Computed values

Ni$_{2}$Be$_{3}$ (I4/mmm) by r2SCAN -> E$_{form}$ -0.39 eV per atom
IrSbTe (P2$_{1}$3), without spin polarization by PBE -> ρ 10.76 g/cm3, cohesion energy 4.54 eV per atom; vs measured: IrSbTe (pyrite type, P213): density = 11.2 g/cm³ (298 K, ordered, X-ray density)
Pb$_{2}$GaTaO$_{6}$ (Fm-3m) by r2SCAN -> average volume per atom 12.5 Å^3/atom
Tl$_{3}$TaO$_{4}$ (P6$_{3}$) by HSE06 -> average volume per atom 27.8 Å^3/atom